First-principles data

An O atom (bonded to 1 In and 2 Ga; to 1 In, 2 Ga and 1 Zn without the defect; 2.85 Å from the defect) at an O vacancy (charge +2; the missing O was bonded to 2 In and 2 Ga; nearest metals In at 2.3 Å, Ga at 2.5 Å, In at 2.6 Å, Ga at 3.0 Å and Ga at 3.3 Å) in amorphous InGaZnO₄ with a low mass density of 5.53 g cm⁻³ was studied in r²SCAN (remark: such values missed their lab check; a learned potential made the glass), where its quadrupole coupling C_Q of ¹⁷O equals 5.54 MHz and its field-gradient asymmetry η equals 0.21.